Simulation summary

* orthorhombic ordered HgSe₀.₂₅S₀.₇₅(100) (No. 31): DFT (r2SCAN) surface energy γ 0.2 J m⁻²
* RhAuSn2 (P-3m1): DFT (r2SCAN) atomic volume 21 Å^3/atom